Computed values

## amorphous form of InGaZnO4, Zn atom (neighbours O at 1.90, 1.96, 2.02 and 2.14 Å; nearest metal In at 2.82 Å; 1.96 Å from the defect) at an O vacancy (charge +2; the missing O was bonded to 1 In and 3 Zn; nearest metals Zn at 2.0 Å, In at 2.2 Å, Zn at 2.4 Å, Zn at 2.7 Å and Zn at 3.3 Å)
r2SCAN ΔSCF results
remark: not checked against measurements; a learned potential made the glass; includes a lasting rearrangement of the glass; without the cell's charged background, about 0.2 eV higher per unit of positive charge
EB(Zn 2p) − ⟨EB(Zn 2p, defect-free film)⟩: 0.35 eV